DFT results

Task: estimate the r²SCAN result for Ga2SbSe in C2/m.
Answer: atomic volume 22.1 Å^3/atom

Q: What does HISS give for NbGeP in P4/nmm, tetragonal?
A: The atomic volume is 15.6 Å^3/atom.

Task: estimate the r2SCAN+D3(BJ) result for RbLiTeCl6 in P312.
Answer: atomic volume 30.3 Å^3/atom

Task: estimate the r²SCAN result for NiGaAs in P4/nmm.
Answer: atomic volume 15.1 Å^3/atom

Q: What does r2SCAN+D3(BJ) give for ordered SbSeI₀.₅Cl₀.₅ in C2/m, monoclinic?
A: The atomic volume is 30.7 Å^3/atom.

Q: What does r²SCAN give for TaMo₂CN₂ in Cm, monoclinic?
A: The atomic volume is 10.4 Å^3/atom.

Q: What does GGA-PBEsol give for ScAgZnAl in F-43m?
A: The atomic volume is 16.6 Å^3/atom.

Q: What does r²SCAN give for Hf5Ga2C3 in R-3m (at 12 GPa)?
A: The atomic volume is 14.5 Å^3/atom.